{"compound": "GeI2 (germanium diiodide)", "space_group": "R-3m", "method": "r2SCAN + SOC", "valence-band spin splitting [meV]": 0.00, "α (VB spin splitting) [eV Å]": 0.00, "conduction-electron spin splitting [meV]": 0.00, "spin-splitting parameter α of the conduction band [eV Å]": 0.00}
{"compound": "Sn2GeS4", "space_group": "Cm", "method": "r2SCAN + SOC", "valence-band spin splitting [meV]": 1, "α (VB spin splitting) [eV Å]": 0.12, "conduction-electron spin splitting [meV]": 73, "spin-splitting parameter α of the conduction band [eV Å]": 0.44}
{"compound": "C15H7NO3", "space_group": "P21", "method": "r2SCAN + SOC", "valence-band spin splitting [meV]": 3, "conduction-electron spin splitting [meV]": 0.00}
{"compound": "C11H9N5O", "space_group": "P21", "method": "r2SCAN + SOC", "valence-band spin splitting [meV]": 0.00, "conduction-electron spin splitting [meV]": 0.00}